Crystal & Space group & System & Functional & Remark & Result \\
\hline
CdHgSe$_{2}$ & P3m1 & - & DFT-PBE & - & cell parameter a 4.412 Å; c 7.208 Å \\
Hf3TaTeSe7 & - & sheet & DFT-PBE & - & cell parameter a 6.431 Å; unit-cell edge length b 7.434 Å; average nearest-neighbor distance 2.661 Å; thickness excluding van der Waals radii 3.512 Å; mean nearest-neighbour (NN) distance of tellurium for a coordination number of 3 2.896 Å \\
Co$_{2}$HfSi$_{2}$ & I4/mmm & Ru substitutional on Co (RuCo), substitution level 1/10 & MACE-MPA-0 (machine-learned potential) & - & substitution energy 0.2 eV \\
YLiSi(10$\bar{1}$0) surface & P$\bar{6}$2m & slab thickness = 12.0 Å & optB88-vdW & - & theoretical band gap 0.0 eV \\
TaSiC2 & R3m & (11-20) surface, 6.4 Å film & DFT (LDA) & doubtful: it includes the strain energy of another functional's geometry & γ$_{surf}$ 2.3 J m⁻² \\
HfZrTi2O8 & Pm & neutral O vacancy (site 5 of 8), 24-atom cell & DFT-PBE & - & average outward displacement of the defect's nearest neighbors 0.028 Å; max. displacement of host atoms 0.195 Å \\
rock-salt titanium(III) nitride & - & neutral vacant Ti site (VTi), 32-site supercell, μ_N at the N-rich limit & MACE-MPA-0 (machine-learned potential) & - & energy of formation 0.0 eV \\
HgZnSSe(11$\bar{2}$0) surface & P3m1 & slab thickness = 4.0 Å & DFT-PBEsol & - & γ$_{surf}$ 0.2 J m⁻² \\